Calculated properties

L10 titanium monoaluminide, under 5 GPa by DFT-r2SCAN => resistivity at 300 K 15.7 μΩ cm [experimental value: TiAl (phase not stated) at ambient pressure: resistivity 48.5 μΩ cm (fused sample)]
Ru₃Pt intermetallic [P6̄m2, #187] by DFT-PBEsol => resistivity at 300 K 10.3 μΩ cm